Simulation summary

We ran DFT (r2SCAN) on an O atom (bonded to 2 In, 1 Ga and 1 Zn; 3.49 Å from the defect) at interstitial H (charge +1; as a hydroxyl; nearest metals In at 2.5 Å, Zn at 2.6 Å, Zn at 2.8 Å, Ga at 2.9 Å and Zn at 3.2 Å) in amorphous InGaZnO4 of low density (5.53 g/cm³) (remark: not checked against measurements; a learned potential made the glass; without the cell's charged background, about 0.2 eV higher per unit of positive charge; with the core hole its sign may differ) and found that its O 1s BE shift (initial state only) vs. mean O BE of the defect-free film is 0.90 eV and its initial-state O 1s core-level binding energy shift relative to the same atom in the defect-free structure is 0.21 eV.